When Al_Zn at the (111) intrinsic stacking fault in ZnTe (F-43m, No. 216) (net charge +1 e) is calculated with r²SCAN (remark: not checked against measurements), the dopant segregation energy at the site closest to the fault plane, taken from the side of the polar fault with the lower dopant energy, negative values meaning segregation is favored is -0.002 eV.
We ran scalar-relativistic r²SCAN on the Ag + Hg system (two neutral atoms in free space) (pair energy minus the sum of the isolated-atom energies, lowest state found) (remark: not checked against measurements) and found that its E_int at R = 0.4 Å is 8322.5 eV, its E_int at R = 0.45 Å is 5801.5 eV, its E_int at R = 0.5 Å is 4173.3 eV, its E_int at R = 0.6 Å is 2318.0 eV, its E_int at R = 0.7 Å is 1337.9 eV and its E_int at R = 0.8 Å is 790.8 eV.
We ran HSE06 on free-standing 2H-MoS2 monolayer with P replacing one S atom and a neighbouring S atom missing from the same plane (remark: such sites, shapes and spins missed their lab check) and found that its d_min(P–Mo) in charge state +1 is 2.34 angstrom, its Bader charge of P for the defect in charge state +1 is -0.40 e, its net magnetic moment from spin at q = 0 is 1 μB, its d_min(P–Mo) in charge state 0 is 2.35 angstrom, its Bader charge of P for the defect in charge state 0 is -0.43 e and its net magnetic moment from spin at q = -1 is 0.0 μB.
When CH3CH(CH)NC(CH3)N adsorbed on Co(0001) is calculated with rev-vdW-DF2 (remark: this method missed its lab check), the formation energy relative to CH4(g), NH3(g) and H2(g) is 4.51 eV.
We ran ωB97M-V//ωB97X-D3(BJ) on the gas-phase dissociative ionization e⁻ + n-C3F7 → C2F4⁺ + CF3 + 2 e⁻ (parent molecule: heptafluoropropyl radical) (remark: not checked against measurements) and found that its thermodynamic threshold energy at 0 K is 11.57 eV.
We ran r²SCAN+rVV10 on NH3 on the (101) surface of α-cristobalite SiO2 carrying 4.9 Si–H groups per nm² (adsorbed without dissociation, 0.61/nm²) and found that its distortion energy of the surface on adsorption is 0.04 eV, its adsorbate distortion energy is 0.00 eV, its adsorbate-surface interaction energy E_int at the adsorbed geometry is -0.29 eV, its Ec^nl contribution to E_ads is -0.10 eV, its ZPE change on adsorption is 0.05 eV and its ω_max of the adsorbate (harmonic) is 3593 cm^-1.
We ran PBEsol + transition-state theory with r²SCAN vibrations on Si on Ta's site paired with one Ta vacancy in Ta2Si (I4/mcm) (remark: the same calculation in r2SCAN missed its lab check on diffusion in compounds; a lower path may exist) and found that its base-10 logarithm of the point-defect diffusivity (cm²/s) at 300 °C for migration within the basal plane is -34.1.
When Mg at the Si position (Mg_Si) in 4H-SiC (at a cubic (k) Si lattice site, total spin moment 3 μB in the +1 charge state and 2 μB in the 0 charge state) is calculated with r²SCAN (remark: such barriers missed their lab check, and real ones can be far lower), the height of the crossing point above the initial-state minimum in the configuration coordinate diagram, hole capture at q = 0 is 0.04 eV and the Marcus barrier for hole capture in charge state 0 is 0.04 eV.
When rutile-type TiO2 with 2 substitutional Al on the Ti sublattice and 1 vacancy on the O sublattice per 16-formula-unit cell (lowest arrangement found, (101) film strained 50% of the way to the lattice of SnO2, space group P1, the ideal rutile cell's axes, single domain at 0 K and fixed strain) is calculated with PBEsol (remark: the same calculation in r2SCAN+rVV10 missed its lab check; the rutile cell can't hold a distortion that may lower it; for one orientation of the dopants; the cell is polar, so this may be a frozen ferroelectric's response; undoped rutile TiO2 comes out much too soft), the Tr(ε_static)/3 is 103, the out-of-plane static dielectric constant is 122, the static relative permittivity along the a axis is 91.3, the b-axis static k value is 96.1 and the static εr along c is 120.
When the Ne + V system (two neutral atoms in free space) (lowest electronic state identified) is calculated with scalar-relativistic r²SCAN, the E(next) − E(lowest) for the electron configurations found at R = 1.8 Å is 0.48 eV, the E(next) − E(lowest) for the electron configurations found at R = 2 Å is 0.42 eV, the E(next) − E(lowest) for the electron configurations found at R = 2.2 Å is 0.28 eV, the E(next) − E(lowest) for the electron configurations found at R = 2.4 Å is 0.18 eV and the E(next) − E(lowest) for the electron configurations found at R = 2.6 Å is 0.12 eV.
When a slab model of the orthorhombic Pca21 HfO2 (011) surface (free-standing, 8 cation layers) (polar c axis, 3 NH substituting for O per face in a 37 Å² surface cell) is calculated with r²SCAN+rVV10 (remark: not checked against measurements), the bond length averaged over cation layer 1 counting inward from the face toward which the polarization points is 2.143 angstrom, the bond length averaged over cation layer 2 counting inward from the face toward which the polarization points is 2.155 angstrom, the bond length averaged over cation layer 3 counting inward from the face toward which the polarization points is 2.158 angstrom, the bond length averaged over cation layer 4 counting inward from the face toward which the polarization points is 2.114 angstrom, the bond length averaged over cation layer 5 counting inward from the face toward which the polarization points is 2.119 angstrom and the bond length averaged over cation layer 6 counting inward from the face toward which the polarization points is 2.124 angstrom.
We ran harmonic transition-state theory on RPBE//rev-vdW-DF2 on the reaction cyclo[C(CCH)CHCHCHCHCH]* → cyclo[C(CCH)CCHCHCHCH]* + H* on Mo(110) precovered with 10.7 O per nm² (lateral cell area: 1.12 nm²) (remark: the layer rearranges into a higher form than its reference, and a lower one may exist; the layer rearranges into a lower form than its reference; the layer has a lower arrangement that the search missed) and found that its log10(k_rev/s⁻¹) at 300 °C, per site at unit coverages is 4.7.
When an O atom (neighbours Ga at 1.89 Å (which has 4 O), Ga at 1.96 Å (4 O), Ga at 2.01 Å (4 O); 1.77 Å from the defect) at an O vacancy (charge +2; the missing O was bonded to 2 Ga and 1 Zn; nearest metals Ga at 1.8 Å, Ga at 2.0 Å, Zn at 2.3 Å, Zn at 3.0 Å and Zn at 3.7 Å) in low-density amorphous InGaZnO4 (5.24 g/cm³) is calculated with r²SCAN with half a core hole (remark: such values missed their lab check; a learned potential made the glass; includes a lasting rearrangement of the glass), the shift in the O K-edge absorption threshold with respect to the same atom without the defect is 0.30 eV and the O K-edge absorption centroid shift relative to the same atom without the defect is -0.37 eV.
When the reaction Rh(acac)(cod)(g) + 41/6 Zn(C2H5)2(g) → Rh(s) + 41/6 Zn(g) + CH2CO(g) + 56/3 C2H4(g) + CO(g) + 16/3 H2(g) (acac: acetylacetonate, cod: 1,5-cyclooctadiene) is calculated with ωB97M-V with measured sublimation enthalpies (remark: this method missed its lab check), the heat of reaction at 298 K (ΔH) is 17.42 eV.
When Ru(EtCp)2 adsorbed on bare monoclinic WO3(001) (coverage 0.92 per nm², intact) is calculated with r²SCAN+rVV10 (remark: not checked against measurements; the gap nearly closes, so it's sensitive to the cell and method), the energy of adsorption, negative when adsorption is favorable is -1.35 eV.
When cerium-doped HfO2 in the polar Pca2_1 phase, Ce on 6.25% of cation sites (biaxially strained (0%) (001) film, single Hf30Ce2O64 SQS, coherent polarization reversal by exchange of the polar and nonpolar spacer layers) is calculated with HSE06 on r²SCAN+rVV10 geometries (remark: not checked against measurements), the ΔEsw (switching barrier) is 69.9 meV per formula unit.
When the Si self-interstitial (Si_i) in β-Si3N4 (spin state with total moment 1 μB for defect charge -3 and 0 μB for defect charge -4, metastable form of the defect at charge -3) is calculated with DD-r²SCAN (remark: an unsure charge correction; such values missed their lab check), the luminescence band width at 0 K for capture of a hole by the defect with charge -4 is 0.61 eV.
We ran r²SCAN on Zn interstitial in a-Ta2N (starting positions at the largest voids, after relaxation, mean over sites) (remark: a learned potential made the glass) and found that its atoms-in-molecules (AIM) charge on Zn at the saddle of the easiest diffusion jump is -0.36 e, its Bader atomic volume of Zn at the saddle point of the lowest-barrier jump is 15.3 Å^3, its Zn magmom at the transition state of the easiest hop is 0.0 μB and its NN distance of Zn (saddle point, lowest-barrier hop) is 2.18 angstrom.
We ran r²SCAN+rVV10 on the P21/c monoclinic phase of Hf0.5Zr0.5O2 with Al dopants at 6.25% of cation sites and charge-neutralizing O vacancies at 1.56% of sites (epitaxially strained to the (001) plane of the polar phase at +3% biaxial strain, in its own lowest-energy orientation, single Hf15Zr15Al2O63 SQS) (remark: not checked against measurements) and found that its shortest cell edge in the pseudocubic setting is 5.084 angstrom, its intermediate pseudo-cubic cell parameter is 5.169 angstrom and its longest cell edge in the pseudocubic setting is 5.397 angstrom.
When gaseous MoF (name: molybdenum monofluoride) is calculated with ωB97M-V without VV10//ωB97X-D3(BJ) (remark: not checked against measurements), the mean static electronic polarisability is 8.70 Å^3.
When 4H-SiC (P63mc) with a substitutional Ga concentration of 1.3×10²¹/cm³ (2.78% of Si lattice sites) (neutral dopants periodically arranged on hexagonal sites (4 C neighbors, symmetry 3m), undoped lattice constants from r2SCAN, SOC omitted) is calculated with TASK on r²SCAN geometries (remark: not checked against measurements; another form is close in energy, and other methods may prefer it), the impurity scattering potential for holes (rms matrix element times cell volume) at q = 0.79 Å⁻¹ and 0.27 eV from the valence band edge is 94 eV Å³.
We ran PBEsol on F_i migration in TiN (path: the lowest for long-range travel) (remark: a rival form or path lies close; not checked against measurements) and found that its activation energy for migration under hydrostatic strain, volume change -1.5% is 1.220 eV, its activation energy for migration under hydrostatic strain, volume change +1.5% is 1.100 eV, its migration energy at -2% biaxial strain in the (001) plane for the most favorable orientation is 1.111 eV, its migration energy at +2% biaxial strain in the (001) plane for the most favorable orientation is 0.641 eV, its activation energy for migration in the most favorable orientation, uniaxially stressed along [100] to -1% strain is 0.958 eV and its activation energy for migration in the most favorable orientation, uniaxially stressed along [100] to +1% strain is 1.037 eV.
When SiMe3(OMe) adsorbed on bare Cu(111) (adsorbed without dissociation, 1.14/nm²) is calculated with rev-vdW-DF2 (remark: the same calculation in r2SCAN+rVV10 missed its lab check), the energy of adsorption, negative when adsorption is favorable is -0.50 eV.
When the V_Si–C complex in TiSi (Pnma, No. 62) (C coordinated by 7 Ti and 2 Si) is calculated with r²SCAN, the shortest carbon-titanium distance is 2.34 angstrom, the shortest carbon-silicon distance is 2.35 angstrom and the distance from C to the nearest ideal Si lattice site (vacant) is 0.08 angstrom.